Computed values

Q: What does hybrid DFT (HSE06) give for TaAl (space group P4/nmm) (constrained to the WAl lattice)?
A: The theoretical energy gap is 0.0 eV.
Measurements on unstrained TaAl (phase not stated) find a band gap of 0 eV (metallic, no gap).

Task: estimate the DFT (LDA) result for CoPt3 (space group Pm-3m) ((001)-plane biaxial strain: +1.5%).
Answer: density of states N(E) averaged over approximately E_F ± 0.2 eV 1.498 states/eV per atom, average Fermi velocity 2.949 10⁵ m/s, DOS spin polarization near E_F -42.67 % and maximum site-projected spin moment 2.014 μB
In experiments on unstrained CoPt3 (L1_2 ordered, Pm-3m), the ordered moment is 1.64 μB (for Co, bulk, chemically ordered, polarized neutron scattering).

Task: estimate the HSE06+D3(BJ) result for Ta2AgBr12 (space group P-1).
Answer: heat of formation -1.0 eV/atom

Q: What does rev-vdW-DF2 give for CdPt2Si2 (space group C2/m)?
A: The min. optical phonon freq. at Γ (imag. as negative) is 70.33 cm^-1.